Computed values

According to r2SCAN meta-GGA, SnCu4Au [#216] has a mean atomic volume of 14.1 Å^3/atom.
According to DFT (PBEsol), Al3Ru2Mg [#123] has a mean atomic volume of 14.7 Å^3/atom.
At the DFT (PBEsol) level, Bi2LaNaO6 [#146] shows a reciprocal of the direction-averaged inverse hole effective mass of 1.172 m_e, a modulus of rigidity (Hill average) of 40.14 GPa, a VRH Young's modulus of 105.5 GPa, a second-order elastic constant C11 of 176.9 GPa and a second-order elastic constant C12 of 90.09 GPa.
According to HSEsol+SOC, In3GaPAs3 [R3m] has a calculated lowest direct bandgap of 0.154 eV.
According to HSEsol, Cd3MgSeTe3 [#156] has an electron band mass of 0.14 m_e.
According to MACE-MPA-0 (machine-learned potential), YLa3O [#221] (at 1 GPa) has a mean atomic volume of 27.4 Å^3/atom.
At the optB86b-vdW level, LuSbO4 [#88] shows a mean atomic volume of 12.2 Å^3/atom.
At the MN12-SX level, TaHfS3Se [#156] shows a calculated bandgap energy of 0.00 eV.
At the HSE06+D3(BJ) level, 1T-VTe2 [#164] (+4.5% shear strain between [1-100] and [11-20]) shows a magnetic moment of 0.42 Bohr magnetons per atom.
At the DFT-LDA level, GaTiB [#187] shows an E_f of -0.36 eV/atom.
According to DFT (PBEsol), Si3Ge2Sn [Imm2] (remark: doubtful: the gap is so narrow that the bands may be inverted) has a reciprocal of the direction-averaged inverse hole effective mass of 0.125 m_e.
At the DFT (PBEsol) level, CuGePTe [R3m] shows a mean atomic volume of 22.8 Å^3/atom.
According to DFT-LDA, Cu2YMg [#225] (remark: without LO-TO splitting) has a maximum zone-center phonon frequency (no LO-TO splitting) of 245 cm^-1.
According to HSE06 hybrid DFT, NbTa2 [#129] has an E_f of 0.00 eV/atom.
According to GFN1-xTB (tight binding), Al3P2As [#21] has a modulus of rigidity (Hill average) of 35.14 GPa, a VRH Young's modulus of 90.18 GPa, a Poisson's ratio (Voigt–Reuss–Hill average) of 0.283, an empirical Vickers hardness estimate of 5.307 GPa, a polycrystalline longitudinal sound velocity of 6.426 km/s and a polycrystalline transverse sound velocity of 3.535 km/s.
At the DFT (PBEsol) level, Ge4As3P [I4mm] shows an incompressibility of 76 GPa.
At the DFT (PBEsol) level, AlGaCu2O4 [#51] shows an incompressibility of 174 GPa.
At the PET-OMat-S (machine-learned potential) level, CoLa2Si [#160] shows a second-order elastic constant C11 of 61.56 GPa, a second-order elastic constant C12 of 36.27 GPa, a second-order elastic constant C13 of 2.07 GPa, a second-order elastic constant C33 of 11.47 GPa and a second-order elastic constant C44 of -7.51 GPa.
At the DFT (PBEsol) level, Hf2ZrB6 [#191] shows a DOS near EF (about ±0.2 eV) of 0.083 states/eV per atom, a modulus of rigidity (Hill average) of 253.0 GPa, a VRH Young's modulus of 573.6 GPa, a second-order elastic constant C11 of 613.9 GPa, a second-order elastic constant C12 of 64.69 GPa and a second-order elastic constant C13 of 131.1 GPa.
According to MACE-MPA-0 (machine-learned potential), ScNbP2 [R-3m] has a lowest zone-center optical phonon frequency (negative if imaginary) of 123.2 cm^-1.
At the HISS level, CuNiIr [#107] (remark: without LO-TO splitting) shows a maximum zone-center phonon frequency (no LO-TO splitting) of 269 cm^-1.
According to DFT (PBEsol), Au2AgZn4 [R-3m] (on the lattice of Au2CuZn4) has a DOS near EF (about ±0.2 eV) of 0.249 states/eV per atom.
At the DFT-LDA level, ScNa2O6Cl [#148] shows an E_f of -1.40 eV/atom.
At the mBEEF level, PtFe4Cr [#216] shows a DOS near EF (about ±0.2 eV) of 0.706 states/eV per atom, a degree of spin polarisation around EF of -34.14 % and a max. atomic spin moment ms of 3.487 μB.
At the LAK level, cubic MoBaO3 (+1% uniaxial strain along [001], other dimensions held) shows a DOS near EF (about ±0.2 eV) of 0.428 states/eV per atom, an energy relative to the unstrained structure of 0.066 meV atom⁻¹ and a uniaxial normal stress (compression negative) of 1.912 GPa.
At the DFT-LDA level, ordered Mg0.5Zn0.5S [#122] shows a mean atomic volume of 20.1 Å^3/atom.
At the HISS level, CoRhReSi [#216] (on the lattice of MnRhCoSi) shows a magnetic moment of 1.25 Bohr magnetons per atom.
At the r2SCAN+rVV10 level, Zr3Ti2S4Se6 [#156] shows a mean atomic volume of 23.1 Å^3/atom.
At the PET-MAD-S 1.6 (machine-learned potential) level, Zn3Pd2 [#166] shows a lowest zone-center optical phonon frequency (negative if imaginary) of 113.4 cm^-1.
At the optPBE-vdW level, Ra3CaO4 [Cmmm] (remark: doubtful) shows a reciprocal of the direction-averaged inverse hole effective mass of 1.009 m_e.
According to BLYP, YN2 [C2/c] has a mean atomic volume of 13.3 Å^3/atom.
At the optB88-vdW level, TiSnSSe3 [#156] shows a DOS near EF (about ±0.2 eV) of 0.129 states/eV per atom.